Simulation summary

| crystal | symmetry | system | functional | remark | result |
|---|---|---|---|---|---|
| beta-silicon nitride | P6₃/m | silver at an interstitial site, spin state with total moment 1 μB for defect charge -2 and 0 μB for defect charge -3 | HSE06 + one-dimensional multiphonon theory | one charge is never the lowest (negative U); the repulsion is overstated; such values missed their lab check badly, and real capture can be far faster | direct multiphonon electron capture cross-section at room temperature, charge state -2 2.2e-21 cm²; direct multiphonon electron capture cross-section at 150 K, charge state -2 7.4e-23 cm²; direct multiphonon electron capture cross-section at 450 K, charge state -2 1e-20 cm²; direct multiphonon rate coefficient for electron capture at room temperature into the defect with initial charge q = -2 3.1e-14 cm³/s; apparent activation energy for thermally activated electron capture, from σn(T) near 300 K, capture at charge -2 0.11 eV |
| 3C-SiC | F-43m | Ni on Si's site, net spin 2 μB at charge 0 and 3 μB at charge -1 | r2SCAN + one-dimensional multiphonon theory with HSE06 coupling | from an extrapolated curve; other routes probably dominate; such values missed their lab check badly, and real capture can be far faster | direct MPE hole capture cross section at room temperature (initial charge -1) 3.1e-16 cm² |